First-principles data

reaction CHFCl<sub>2</sub>(g) → CFCl<sub>2</sub>(g) + H(g) / r²SCAN-D4//ωB97X-D3(BJ) (remark: not checked against measurements) / dissociation energy at 0 K: 3.87 eV